| Compound | Symmetry | Case | Functional | Remark | Result | measured |
|---|---|---|---|---|---|---|
| ScNbO4 | C2/m | Fe substituting for Sc, 1 in 6 | PBEsol+DMFT | - | largest lasting moment of a d shell in the paramagnet 4.707 μB; largest instantaneous moment of a d shell 4.735 μB | - |
| Ga4BAs3Sb2 | R3m | (11-20) surface, 4.0 Å film | DFT (r2SCAN) | - | mean distance to the nearest neighbour 2.339 Å; distance between the film's outermost nuclei 2.937 Å; shortest distance between two atoms 2.190 Å | - |
| GaS | Pnnm | - | DFT (PBEsol) | - | energy of formation -0.60 eV/atom | GaS (P63/mmc): formation enthalpy -209.2 kJ/mol (298 K) |
| Cu<sub>4</sub>Mg<sub>2</sub>Ca | I4/mmm | - | hybrid DFT (HSE06) | - | theoretical band gap 0.00 eV | - |
| Rh<sub>6</sub>LaGe<sub>4</sub> | P-6m2 | silicon-on-germanium substitution (9-fold site), dopant: Si, 8.33% | DFT (r2SCAN) | - | density of states within about 0.4 eV of the Fermi level 0.390 states/eV per atom | - |
| ThCs<sub>2</sub>H<sub>2</sub>S<sub>4</sub> | P-1 | bromine-on-sulfur substitution (next to 2 Th), sublattice concentration 1/16 | HISS | doubtful | theoretical widest gap near the Fermi level 3.693 eV; net spin moment of the cell 0.500 μB; largest spin moment on one atom 0.077 μB | - |
| Al<sub>5</sub>Ni<sub>4</sub>Ti | P4/mmm | (110) surface plane, thickness t = 8.1 Å | hybrid DFT (HSE06) | - | work function 4.64 eV | - |
| CaCoMnGe2 | I-4m2 | (100) surface, 3.9 Å film | DFT (r2SCAN) | doubtful: it includes the strain energy of another functional's geometry | surface energy 1.23 J/m2 | - |
| Ni<sub>4</sub>CuAg<sub>4</sub> | C2/m | - | DFT (PBEsol) | - | energy of formation 0.14 eV/atom | - |
| InBi2Se4 | R-3m | - | r²SCAN+D4+SOC | - | density of states within about 0.2 eV of the Fermi level 0.596 states/eV per atom | - |
| Ti4AlSiN2 | P-6m2 | - | DFT (PBEsol) | - | lowest optical phonon at the zone centre (negative if imaginary) 114.5 cm⁻¹ | - |
| AlAg<sub>6</sub> | C2/m | gold-on-silver substitution (next to 11 Ag and 1 Al), sublattice concentration 1/24 | BEEF-vdW | - | density of states within about 0.4 eV of the Fermi level 0.271 states/eV per atom | - |
| fcc neptunium dihydride | - | (111) surface plane, thickness t = 5.9 Å | DFT (r2SCAN) | not the ground state | net moment 1.40 μB/atom | - |
| cubic barium disilicide | - | cesium-on-barium substitution, sublattice concentration 1/16 | DFT (r2SCAN) | - | lattice constant a 6.750 Å; mean distance from the doped site to its 8 nearest neighbours 3.472 Å; change in volume per atom 0.577 % | - |
| Zn<sub>3</sub>BeSe<sub>4</sub> | I-42m | gallium-on-beryllium substitution, sublattice concentration 1/4 | MACE-MPA-0 (machine-learned potential) | - | substitution energy 0.72 eV | - |
| CaPtP | P213 | (110) surface, 8.7 Å film | DFT (r2SCAN) | - | work function 2.70 eV | - |